Calculated properties

compound & space group & case & functional & result \\
\hline
barium chromate(V) & R$\bar{3}$m, No. 166 & +1.5% biaxial strain in the (10-10) plane & r²SCAN & strain perpendicular to the (10$\bar{1}$0) plane -1.484 % \\
La$_{6}$YSe$_{8}$ & Fm$\bar{3}$m, No. 225 & - & PBEsol+U+SOC & average DOS within approximately ±0.4 eV of the Fermi level 0.496 states/eV per atom \\
MgGeO3 & Pbca & - & PBEsol & electron band mass 0.36 m_0 \\
MgCdZn$_{2}$O$_{4}$ & Pmm2, No. 25 & - & TASK & electron band mass 0.29 m_0 \\